Computed values

We ran r2SCAN's bands fitted to HSE06's (with spin-orbit coupling) on GeSeS (P2₁/c) and found that its Eg used (HSE06+SOC) is 2.58 eV.
When sodium orthotantalate (Na₃TaO₄) (P-43n) is calculated with HSE06, the ΔEf is -2.25 eV/atom.
When Cu₃TaTeSe₂S (Cm) is calculated with HSE06, the calculated direct gap Eg^dir is 2.91 eV, the calculated band gap including spin-orbit coupling is 2.19 eV, the density is 5.94 g/cm³ and the signed distance to the hull of all other phases (positive above) is -1 meV/atom.
When HfSnO₄ (P2/c) is calculated with HSE06+D3, the ΔEf is -2.71 eV/atom.
We ran HSE06 on LuGaO₃ (P6₃cm) and found that its calculated bandgap energy is 4.58 eV.
When tetrapalladium sulfide (Pd₄S) (P-42₁c) is calculated with r2SCAN with the coupling to phonons, the electronic heat capacity coefficient calculated with r2SCAN, after any correction for spin-orbit interaction is 7.71 mJ/(mol K²).
When FeGaAl (I4mm) is calculated with r2SCAN, the density is 6.53 g/cm³, the signed distance to the hull of all other phases (positive above) is 68 meV/atom, the cohesive energy Ec is 3.82 eV/atom and the electronic DOS g(EF) is 0.03 per eV per atom.
When G-lanthanum pyrosilicate is calculated with MPB, on r2SCAN with the gap of HSE06, the lower wavelength bound of a waveguide's anomalous-dispersion regime is 582 nm.
When NdZnIn (P6₃/mmc) is calculated with r2SCAN, with independent particles, the extinction coefficient k of the film at 193 nm is 2.17, the film refractive index at 193 nm is 0.75 and the film thickness required to reach an optical density of 3 at 193 nm is 53 nm.
When Sc₂Hf₃N₄ (C2/m) is calculated with r2SCAN, the average volume per atom is 12.8 Å3/atom.
We ran r2SCAN+rVV10 on CsErCdTe₃ (Cmcm) (remark: 4f moments left out) and found that its net magnetization is 0.00 μB/atom.
When Pr₃GaTe₂ (Fddd) is calculated with r2SCAN+rVV10 (remark: 4f moments left out), the net magnetization is 0.00 μB/atom.
We ran r2SCAN+rVV10 on SrRh4Sb2 (P42/mnm) and found that its ΔEf is -0.55 eV/atom.
We ran HSE06 on ordered Sc₀.₁₂₅Al₀.₈₇₅N (Cm) and found that its ΔEf is -1.50 eV/atom.
We ran r2SCAN on Zr₆CO₂ (P-31m) and found that its relative spread of the superconducting gap over the Fermi surface (r2SCAN, with any SOC correction) is 21 %, its intrinsic London penetration depth from r²SCAN, with any correction for spin-orbit coupling is 98 nm, its r2SCAN superconducting coherence length in the clean limit, including any spin-orbit correction is 12 nm, its product λ⟨ω²⟩ of EPC constant and mean square phonon frequency in r2SCAN, with any SOC correction is 675 meV² and its logarithmic average phonon frequency ω_log is 19.8 meV.
We ran r2SCAN on the (10-10) IrB₃ surface (P6₃/mmc) and found that its work function φ is 4.72 eV.
When ZrSnGe (Cmcm) is calculated with r2SCAN, the density is 7.59 g/cm³, the signed distance to the hull of all other phases (positive above) is 99 meV/atom, the cohesive energy Ec is 4.76 eV/atom and the electronic DOS g(EF) is 0.25 per eV per atom.
We ran a thermal average over PBEsol's bands (fitted to HSE06's, with spin-orbit coupling) on magnesium monosulfide (MgS) (F-43m) (carriers: both) and found that its conductivity effective mass of holes from the HSE06 band structure is 1.815 mₑ.
When ThRu₂Al₁₀ (Cmcm) is calculated with r2SCAN, the average volume per atom is 16.4 Å3/atom.
We ran r2SCAN on Sc4Co7Ge6 (Im-3m) and found that its ΔEf is -0.54 eV/atom.
We ran r2SCAN on MnCuSb₂ (P-3m1) and found that its density is 7.42 g/cm³, its signed distance to the hull of all other phases (positive above) is 45 meV/atom, its cohesive energy Ec is 3.12 eV/atom and its electronic DOS g(EF) is 0.40 per eV per atom.
We ran vdW-DF3-opt2 on Ge₂Se₃ (R-3m) and found that its density is 5.73 g/cm³, its signed distance to the hull of all other phases (positive above) is 17 meV/atom and its electronic DOS g(EF) is 0.46 per eV per atom.
We ran Ziman's formula (on r2SCAN's electron-phonon coupling, with PBEsol's spin-orbit correction) on SrAu₃Ga₄ (P4/mmm) and found that its r2SCAN phonon-limited temperature coefficient of resistivity α at room temperature with any correction for spin-orbit coupling is 0.344 % per K.
We ran Meep, on r2SCAN on Fe2Co3Ge (P-3m1) and found that its wire-grid polarisation extinction ratio for 365 nm light is 32.5 dB and its wire-grid transmittance T at λ = 365 nm is 67 %.